Calculated properties

We ran DFT-r2SCAN on a neutral O interstitial in delta-MoN (space group P63mc) (32-atom cell, N-rich) (remark: doubtful: it includes the strain energy of another functional's geometry) and found that its formation energy is 4.17 eV.
We ran DFT (LDA) on a neutral Ga interstitial in In2GaAlAs4 (space group P-42m) (32-atom cell, from the pure elements) (remark: doubtful: it includes the strain energy of another functional's geometry) and found that its formation energy is 2.02 eV.
We ran PET-MAD-S 1.6 (machine-learned potential) on a neutral Te antisite on the Pb site in Pb₂STe (space group R3̄m, No. 166) (28-atom supercell, elemental reference states) and found that its formation energy is 2.14 eV.
When a neutral Cu antisite on the Zn site in CuZn (space group R3̄m, No. 166) (32-atom supercell, Cu-rich conditions) is calculated with PET-MAD-S 1.6 (machine-learned potential), the formation energy is -0.17 eV.
We ran DFT (LDA) on a neutral missing S atom in ZrS₂ (space group P3̄m1, No. 164) (S-rich chemical potentials, 27 atoms per supercell, biaxial ε_∥ = -4.5% in (0001)) (remark: doubtful: it includes the strain energy of another functional's geometry) and found that its formation energy is 3.02 eV.
We ran DFT-PBE on a neutral missing N atom in HfWN₂ (space group P6̄m2, No. 187) (36-atom supercell, elemental reference states) and found that its formation energy is 3.27 eV.
When a neutral Ca antisite on the Sr site in SrCaSi (space group Pnma, No. 62) (24-atom supercell, elemental reference states) is calculated with DFT-PBEsol, the formation energy is 0.03 eV.
When a neutral missing O atom in rutile-type SiO₂ (24-atom supercell, O-rich conditions) is calculated with DFT-PBEsol (remark: doubtful: it includes the strain energy of another functional's geometry), the formation energy is 6.57 eV.